DFT (r2SCAN) predicts that Pd2CoSn4 (C2/m) (-1.5% biaxial strain in the (001) plane) has a density of states within about 0.2 eV of the Fermi energy of 0.445 states/eV per atom, a strain energy E_s of 2.967 meV/atom and a half-trace of the in-plane stress tensor (compression negative) of -1.437 GPa.

DFT (r2SCAN) predicts that FeMoO4 (iron(II) molybdate) (Cmcm) has an E_f of -1.92 eV/atom. As measured, FeMoO4 (phase not stated) has a formation enthalpy of -1075 kJ/mol (298 K).